{"compound": "GaSb", "system": "Te_Sb defect, most favourable atomic arrangement for each defect charge", "method": "r2SCAN", "remark": "not checked against measurements", "trace of the relaxation volume tensor for q = +1, EF at the VBM [Å³]": 6.6, "relaxation volume for q = +1, EF at the CBM [Å³]": 29.2, "biaxial strain coefficient of the formation energy ((001) plane, tensile strain positive) in charge state +1, Fermi energy at the valence-band maximum [meV/%]": -25, "first derivative of the defect formation energy with respect to tensile strain, [110] uniaxial stress, q = +1, Fermi level pinned at the top of the valence band [meV/%]": -12}
{"compound": "ZnSe", "system": "Cl_Se defect, most favourable atomic arrangement for each defect charge", "method": "DD-r2SCAN", "remark": "not checked against measurements", "trace of the relaxation volume tensor for q = +1, EF at the VBM [Å³]": 5.0, "relaxation volume for q = +1, EF at the CBM [Å³]": 16.2, "biaxial strain coefficient of the formation energy ((001) plane, tensile strain positive) in charge state +1, Fermi energy at the valence-band maximum [meV/%]": -17, "first derivative of the defect formation energy with respect to tensile strain, [110] uniaxial stress, q = +1, Fermi level pinned at the top of the valence band [meV/%]": -9}
{"compound": "C", "space_group": "Fd-3m", "system": "Be on C's site next to a vacancy of C, in its lowest form at each charge", "method": "DD-r2SCAN", "trace of the relaxation volume tensor for q = -2, EF at the VBM [Å³]": 2.0, "relaxation volume for q = -2, EF at the CBM [Å³]": 0.2, "biaxial strain coefficient of the formation energy ((001) plane, tensile strain positive) in charge state -2, Fermi energy at the valence-band maximum [meV/%]": -103, "minimum ∂E_form/∂ε over orientations, uniaxial tension along [110] with lateral relaxation, charge state -2, Fermi level at Ev [meV/%]": -141, "formation energy change per unit tensile strain under [110] uniaxial stress, highest value over orientations, q = -2, EF at the valence band maximum [meV/%]": 39}
{"compound": "cubic BAs", "system": "Be_B-V_B associate, most favourable atomic arrangement for each defect charge", "method": "r2SCAN", "remark": "the spin is unsure; not checked against measurements", "trace of the relaxation volume tensor for q = -1, EF at the VBM [Å³]": 2.8, "relaxation volume for q = -1, EF at the CBM [Å³]": 4.0, "min. slope of formation energy vs. (001) biaxial tensile strain across orientational variants of the defect, q = -1, EF = VBM [meV/%]": -121, "max. slope of formation energy vs. (001) biaxial tensile strain across orientational variants of the defect, q = -1, EF = VBM [meV/%]": 127, "minimum ∂E_form/∂ε over orientations, uniaxial tension along [110] with lateral relaxation, charge state -1, Fermi level at Ev [meV/%]": -63, "formation energy change per unit tensile strain under [110] uniaxial stress, highest value over orientations, q = -1, EF at the valence band maximum [meV/%]": 136}
{"compound": "PtAl2", "space_group": "No. 225", "system": "Ar_i defect, most stable configuration, Ar on the site of a displaced Pt atom, 8 Al and 1 Pt neighboring Ar, host Pt left off lattice positions", "method": "r2SCAN", "remark": "rough, from a coarse k-mesh", "trace of the relaxation volume tensor [Å³]": 29.1}
{"compound": "Ag", "space_group": "No. 225", "system": "substitutional Pt solute on the Ag site at a coherent (111) twin boundary", "method": "r2SCAN (VASP)", "V_rel (far from the fault) [Å³]": -8.4}
{"compound": "C-type Y2O3", "system": "Ca_Y-F_O associate, most favourable atomic arrangement for each defect charge", "method": "HSE06", "remark": "not checked against measurements", "trace of the relaxation volume tensor for q = -1, EF at the VBM [Å³]": 5.4, "relaxation volume for q = -1, EF at the CBM [Å³]": 0.8}
{"compound": "rutile GeO2", "space_group": "No. 136", "system": "He_i defect, at the global minimum of its migration energy profile", "method": "HSE06", "remark": "not checked against measurements", "relaxation volume ΔV_rel of the 0 charge state [Å³]": 3.9}